Formula & Space group & Case & Theory & Resistivity times mean free path, ρλ (along c) [10⁻¹⁶ Ω m²] \\
\hline
Y$_{4}$Sc & I4/m & on the lattice of La4Sc & r2SCAN meta-GGA & 11.28 \\
TaAu3Zn2 & P4/mmm & on the lattice of TaCu3Zn2 & DFT (PBEsol) & 17.36 \\